DFT results

reaction Mo(CH2CHCH2)Cp(CO)2* → Mo(CH2CHCH2)Cp(CO)* + CO* on Mo(321) precovered with 10.8 H per nm², periodic surface cell of 1.67 square nanometres / RPBE//rev-vdW-DF2 (remark: an adsorbate's ring lies on the surface, and has nearly left its metal; the saddle has no imaginary mode on a rigid slab; the reactant is unbound in this method, so this means little; the top lies below the separated reactants or products) / activation barrier from the adsorbed reactant -0.02 eV
single Cd atom on free-standing monolayer 1H-TaS2 with one S of the top layer substituted by O / r2SCAN+rVV10 on rev-vdW-DF2 geometries (remark: not checked against measurements; noisy, as this method makes the sheet falsely magnetic) / barrier to pass through the sheet from where it lands (from above) 3.92 eV / barrier to pass through the sheet from where it lands (from below) 3.98 eV
4H-SiC, (S(C)–N(i)) defect complex, 4H polytype, charge -1, Cs symmetry, local vibrational mode: the only one / r²SCAN / isotope shift of the harmonic wavenumber (¹⁵N in place of ¹⁴N at the defect's N) -18.2 cm-1
(110) RuAl with 4.0 Cl nm⁻² on its terrace, etch step *RuCl + *Cl → RuCl2(g) (the Ru is an adatom, and takes Cl from the terrace), in-plane supercell area: 1.00 nm2 / RPBE//r2SCAN+rVV10 (remark: not checked against measurements; its electronic state is in doubt; r2SCAN+rVV10's magnetism here may be an artefact; the open-shell product is less sure) / overall barrier (largest rise from any state to a later one, desorption included) 3.49 eV
α-cristobalite SiO2(101) surface with 4.9 single silanol groups per nm², band of the symmetric Mo-Cl stretch of Cl bonded to Mo (one mode per cell) at the reacting site before the step O-MoCl4* + SiH4 → O-MoHCl3* + SiH3Cl (earlier: MoCl5 binds at O-H and loses Cl as HCl), slab model with a cell area of 1.6 nm² / r2SCAN+rVV10 / mean length of the stretching bonds 2.255 Å / Cartesian force constant between the bond's two atoms (along the bond) 13.9 eV/Å²
cubic InP (space group F-43m), (Si(In)–H(i)) defect complex, charge +1, spin 1/2, about C3v symmetry, nucleus: In with 4 P at 2.55 to 2.56 Å, 6.23 Å from the atom with the most spin, mean of 3 alike / HSE06 (remark: this charge is never the stable one; the isotropic part lacks core polarization) / principal ¹¹⁵In hyperfine value (smallest in size) 25.8 MHz / principal ¹¹⁵In hyperfine value (middle in size) 25.9 MHz / principal ¹¹⁵In hyperfine value (largest in size) 31.8 MHz
amorphous Al2O3 with 7.2 OH per nm², C atom (in a molecule with no bond to the surface; bonded to 3 H and Hf; one of 2 alike) of intact adsorbed HfCp2Me2, coverage 0.90 per nm² / PBEsol ΔSCF on r2SCAN+rVV10 geometries (remark: its lab check passed, but had no case like this; one small patch, and a learned potential made the glass; the surface is metastable, as it has a lower form) / core-level C 1s binding energy (from the vacuum level of the adsorbate-free surface, calibrated to one measured line) 287.90 eV
hydroxylated monoclinic HfO2(001), with 7.6 bridging OH per nm², reaction O-H* + (O)2Zr(NMe2)2* → (O)3Zr(NMe2)* + HNMe2 (later ligand exchange; following O-H* + Zr(NMe2)4 → O-Zr(NMe2)3* + HNMe2 and then O-H* + O-Zr(NMe2)3* → (O)2Zr(NMe2)2* + HNMe2; the grafted Zr is bonded to three O of the surface), computational cell spanning 1.06 nm^2 / HSE06-D3(BJ)//r2SCAN+rVV10 (remark: may be largely strain) / calculated gap of the thin slab with its surface states (after the step, with any gaseous product gone) 3.92 eV / highest occupied level of the slab (after the step, with any gaseous product gone, relative to vacuum) -5.84 eV / lowest unoccupied level of the slab (after the step, with any gaseous product gone, relative to vacuum) -1.91 eV
zinc-blende AlAs (space group F-43m), (Si(Al)–V(As)) defect complex, minimum-energy configuration at every charge state / HSE06 (remark: not checked against measurements) / lowest principal value of the elastic dipole (positive if it expands the crystal) (charge -1, Fermi level at the valence band top) -23.5 eV / middle principal value of the elastic dipole (positive if it expands the crystal) (charge -1, Fermi level at the valence band top) -11.6 eV / highest principal value of the elastic dipole (positive if it expands the crystal) (charge -1, Fermi level at the valence band top) -3.1 eV
interstitial F in amorphous Ga-Zn oxide (Ga:Zn = 1:5), mean over sites / HSE06 (relaxed in HSE06) + transition-state theory with r2SCAN prefactors (remark: a learned potential made the glass; not checked against measurements; a lower hop is often missed; one hop doesn't show how mobile it is) / log10 of the lowest-barrier hop's rate per second (charge -1, F moves to another place, at 100 °C) 1.7 / log10 of the lowest-barrier hop's rate per second (charge -1, F moves to another place, at 250 °C) 4.8 / log10 of the lowest-barrier hop's rate per second (charge -1, F moves to another place, at 400 °C) 6.5
ZrSiO4 (space group I41/amd), interstitial As, in the lowest form on its migration path / HSE06 (remark: a rival form or path lies close; not checked against measurements) / lowest principal value of the elastic dipole (positive if it expands the crystal) (charge +3, Fermi level at the valence band top) 13.0 eV / middle principal value of the elastic dipole (positive if it expands the crystal) (charge +3, Fermi level at the valence band top) 24.6 eV / highest principal value of the elastic dipole (positive if it expands the crystal) (charge +3, Fermi level at the valence band top) 30.8 eV
luzonite Ga0.75Al0.25As, Mo(Ga) defect, ordered alloy / r²SCAN (remark: this charge state isn't settled) / Bader charge of the Mo atom (defect charge 0) 0.83 e